DFT results

## C12H17MnN3 in P-1, no. 2
r2SCAN+rVV10 results
per-atom electron population of the occupied C(2p) states: 2.8
DOS-weighted average of E − E_VBM over occupied C 2p states: -6.29 eV

## CeRu4B4 in I41/acd, no. 142
DFT (r2SCAN) results
average Bader volume per Ce atom: 16.7 Å^3
average Bader volume per Ru atom: 14.3 Å^3
average Bader volume per B atom: 7.8 Å^3

## Li4Rh2TlIn in P-4m2, no. 115
DFT (r2SCAN) results
400–700 nm absorption cross section per volume of a sphere in water in the small-particle limit: 28 μm²/μm³
700–1350 nm absorption cross section per volume of a sphere in water in the small-particle limit: 4.8 μm²/μm³

## CaMgTi2O6 in C2/c, no. 15
DFT (r2SCAN) results
atomic volume: 12.5 Å³/atom

## ZrRh7 in Fm-3m, no. 225
DFT (r2SCAN) results
bulk elastic modulus: 252 GPa

## Ca3GeO4Cl2 in Pnma
DFT (r2SCAN) results
energy separation ΔE to the next valence band: 0.00 eV

## C6H12O in Pc, no. 7
r2SCAN+rVV10 results
elastic tensor component C44: 7.5 GPa
elastic tensor component C55: 6.5 GPa
elastic tensor component C66: 8.1 GPa
elastic tensor component C15: 3.6 GPa
elastic tensor component C25: -1.2 GPa
elastic tensor component C35: 1.4 GPa

## Li2CrTiO4 in Pnma, no. 62
r2SCAN+U shifted to the HSE06 gap results
n (E ∥ a, λ = 589 nm): 2.24
n (E ∥ b, λ = 589 nm): 2.76
index of refraction for c-polarized light (589 nm): 2.38

## Ti3SiCN in P-3m1
DFT (r2SCAN) results
formation energy from the elements: -1.22 eV per atom

## Sr2CaInO in P4/mmm, no. 123
r2SCAN+rVV10 results
Sr 4d contribution to N(EF) in states per eV per Sr atom: 0.35
Ca 3d contribution to N(EF) in states per eV per Ca atom: 0.24
In 5s contribution to N(EF) in states per eV per In atom: 0.011
In 5p contribution to N(EF) in states per eV per In atom: 0.99
O 2p contribution to N(EF) in states per eV per O atom: 0.009

## TlSbF4 in P21/c, no. 14
hybrid DFT (HSE06) results
calculated direct band gap: 5.25 eV
calculated band gap with SOC: 4.98 eV
calculated lowest direct energy gap with spin–orbit effects: 5.05 eV

## C14H12ClNO2 in P-1, no. 2
r2SCAN+rVV10 results
electron density-of-states effective mass: 5.5 mₑ
conduction-band effective DOS at room temperature: 3.2e+20 cm^-3
splitting between the lowest and second-lowest conduction bands: 0.05 eV
effective mass (holes): 8.4 mₑ
density of states effective mass of holes: 9.8 mₑ
effective density of states in the valence band at room temperature: 7.7e+20 cm^-3

## Ag3VF8 in C222, no. 21
DFT (r2SCAN) results
conduction-band effective mass along c: 2.1 mₑ
electron mass parallel to the b-axis: 12 mₑ
a-axis electron effective mass: 13 mₑ

## Sc2HfIr2 in P-3m1, no. 164
DFT (r2SCAN) results
density of states at the Fermi energy including spin-orbit interaction: 0.56 per eV per atom
binding energy per atom relative to free atoms (SOC included): 6.30 eV per atom

## K2PbS2 in P21/c
hybrid DFT (HSE06) results
calculated energy band gap: 2.04 eV

## Au2In3 in P63/mmc, no. 194
DFT (r2SCAN) results
Au 5d contribution to N(EF) in states per eV per Au atom: 0.072
In 5s contribution to N(EF) in states per eV per In atom: 0.092
In 5p contribution to N(EF) in states per eV per In atom: 0.40

## Au3VTe4 in P-43m, no. 215
hybrid DFT (HSE06) results
calculated energy band gap: 0.91 eV

## LaCm4N5 in I4
DFT (r2SCAN) results
calculated energy band gap: 0.00 eV

## K2Cr2SnO6 in C2/m, no. 12
r2SCAN+U shifted to the HSE06 gap results
n∞: 1.87
electronic dielectric constant: 3.48
n at 589 nm: 1.90
optical anisotropy Δn in the long-wavelength limit: 0.139
Δn at 589 nm: 0.153
Vd: 35

## Ra2SrNpO6 in P21/c, no. 14
r2SCAN+U results
shortest Np–O distance: 2.07 angstrom
shortest Sr–O distance: 2.46 angstrom
shortest Ra–O distance: 2.79 angstrom

## MgInSb in Pnma, no. 62
r2SCAN+rVV10 results
magnitude of e²qQ/h at the In site: 28.3 MHz
highest ν_NQR(In): 4.67 MHz
Vzz at the Sb nucleus: -9.77 ×10²¹ V/m²
EFG asymmetry parameter η at the Sb site: 0.68
magnitude of e²qQ/h at the Sb site: 128 MHz
highest ν_NQR(Sb): 35.8 MHz

## Cs3Pr2ErTe6 in C2/m, no. 12
r2SCAN+rVV10 results
atomic volume: 40.5 Å³/atom

## RbNa3Ag2Bi2 in Pm, no. 6
r2SCAN+rVV10 shifted to the HSE06 gap results
n (E ∥ b, λ = 589 nm): 3.36
refractive index for 589 nm light polarised at an angle of 19° to the a-axis: 3.49
n(589 nm) at 31° from c: 4.70

## Cu2CoBr5 in Cm, no. 8
r2SCAN+U+rVV10 results
product of resistivity and electron mean free path along the least favourable axis: 341 ×10⁻¹⁶ Ω m²
spin polarization of the current: 100 %

## Hf2BiSb in P4mm
DFT (r2SCAN) results
Vzz at the Bi nucleus: 22.2 ×10²¹ V/m²
EFG asymmetry parameter η at the Bi site: 0.00
magnitude of e²qQ/h at the Bi site: 227 MHz
highest ν_NQR(Bi): 37.8 MHz
Vzz at the Sb nucleus: 6.55 ×10²¹ V/m²
EFG asymmetry parameter η at the Sb site: 0.00

## LiAlVF6 in P-31c, no. 163
r2SCAN+U results
Vzz at the F nucleus: -6.97 ×10²¹ V/m²
EFG asymmetry parameter η at the F site: 0.54

## Ag3AuIn2 in Cmmm, no. 65
DFT (r2SCAN) results
avg. Bader charge (Ag): -0.08 e
avg. Bader charge (Au): -0.62 e
avg. Bader charge (In): 0.43 e

## V3AsO9 in Cc, no. 9
DFT (r2SCAN) results
m* of holes at 2° from the c-axis: 2.0 mₑ
hole effective mass along the b axis: 3.9 mₑ
mh* (2° from a*): 32 mₑ

## Cd5TeS4 in I-4m2, no. 119
r2SCAN+rVV10 results
average electron effective mass: 0.14 mₑ

## Cs3Br2Cl in Immm, no. 71
r2SCAN+rVV10 shifted to the HSE06 gap results
absorption threshold for vertical transitions at α = 1 μm⁻¹: 5.70 eV
calculated blueshift of the absorption onset from the bandgap: 0.07 eV
absorption threshold for vertical transitions at α = 10 μm⁻¹: 6.21 eV
direct absorption coefficient at 589 nm: 0.00 per μm
ideal solar conversion efficiency of a 0.5 micron thick PV cell without phonon-assisted absorption: 0.0 %

## CsAgZrSeS2 in P21/m
r2SCAN+rVV10 results
formation energy from the elements: -1.39 eV per atom

## Mg2PtCu3 in R-3m, no. 166
DFT (r2SCAN) results
atomic volume: 14.7 Å³/atom